Simulation summary

crystal, symmetry, theory, phonon band centre [cm⁻¹], Debye temperature θD from the average phonon frequency [K], largest phonon DOS gap [cm⁻¹], zero-point vibrational energy (ZPVE) [meV per atom], cv at 298 K [kJ/(kg K)]
molybdenum manganese phosphide (MoMn2P12), "C2/c, #15", DFT (r2SCAN), 330, 634, 21, 61.4, 0.520